Computed values

Crystal	Space group	System	Functional	Remark	Ionization potential [eV]
In2AlNAs2	P3m1, no. 156	(11-20) surface, 5.9 Å slab	HSE	-	5.41
Pb3S2I2	C2/m	(110) surface, 12.3 Å film	HSE	-	5.88
CrSnO4	I-4m2, no. 119	(100) surface, 7.6 Å slab	HISS	doubtful: this k-mesh is coarse for a metal	7.81
Cd5S2Se3	C2, no. 5	(100) surface, 18.9 Å slab	r²SCAN+rVV10	-	6.00
Ba2UCuO6	I4/m, no. 87	(100) surface, 11.4 Å slab	GGA-PBEsol	-	4.49
Ca2CdI6	C2/m	sheet, 2 layers	HISS	-	7.61
Sn3S4Se2	C2/m, no. 12	2D sheet, 1L	LDA	-	6.36
Li2ZnSi	P63/mmc, no. 194	(0001) surface, 4.1 Å slab	r²SCAN	-	1.89
Mg3N2	P63/mmc	(10-10) surface, 9.0 Å film	vdW-DF-cx	-	3.47
W2Mo3Se10	-	2D sheet	HSE	-	5.63
Ge2Si10H3	-	sheet	LDA	-	4.57
ScAsTe	P4/nmm, no. 129	(100) surface, 3.9 Å slab	HSE12s+SOC	doubtful: this k-mesh is coarse for a metal	5.45